{"formula": "Pd3Al", "sg": "Pm-3m", "xc": "MACE-MPA-0 (machine-learned potential)", "lowest optical phonon at the zone centre (negative if imaginary) [cm⁻¹]": 110.4}